DFT results

When LuScVFe3 (space group Cmc21) is calculated with DFT (r2SCAN), the ΔE_f is -0.10 eV atom⁻¹.

When Ti2V3P5 (space group R-3m) is calculated with r2SCAN+rVV10, the ΔE_f is -1.07 eV atom⁻¹.

We ran DFT (r2SCAN) on Li4AlBO2N2 (space group Pmmn) and found that its ΔE_f is -1.74 eV atom⁻¹.

When ZnGeC (space group P1) is calculated with DFT (r2SCAN), the ΔE_f is 0.06 eV atom⁻¹.

When SrCu2Sn2Bi4 (space group P1) is calculated with DFT (r2SCAN), the ΔE_f is -0.20 eV atom⁻¹.

We ran r2SCAN+rVV10 on BiIn2Se5 (space group C2/m) (no spin) and found that its ΔE_f is -0.53 eV atom⁻¹.

When CuVO3 (space group R-3c) is calculated with DFT (r2SCAN), the ΔE_f is -1.80 eV atom⁻¹.

We ran r2SCAN+rVV10 on ErYO2(SeO4) (space group P21/c) and found that its ΔE_f is -2.61 eV atom⁻¹.

We ran DFT (r2SCAN) on MgMn3Ni4 (space group Im-3m) and found that its ΔE_f is -0.25 eV atom⁻¹.

When MgTa2N4 (space group P2/c) is calculated with DFT (r2SCAN), the ΔE_f is -1.17 eV atom⁻¹.

We ran r2SCAN+rVV10 on GeS4 (space group C2/c) (spin polarisation off) and found that its ΔE_f is -0.20 eV atom⁻¹.

We ran DFT (r2SCAN) on Ir3Cu5 (space group P63/mmc) and found that its ΔE_f is 0.10 eV atom⁻¹.

We ran r2SCAN+U on Ni2MoO5 (space group P-1) and found that its ΔE_f is -1.57 eV atom⁻¹.

We ran r2SCAN+rVV10 on La(TeO2)(SO4) (space group P-421m) and found that its ΔE_f is -1.98 eV atom⁻¹.

When Nd2PdPb (space group Pm) is calculated with DFT (r2SCAN), the ΔE_f is -0.78 eV atom⁻¹.

We ran r2SCAN+rVV10 on Zr2AlSb2 (space group P1) and found that its ΔE_f is -0.69 eV atom⁻¹.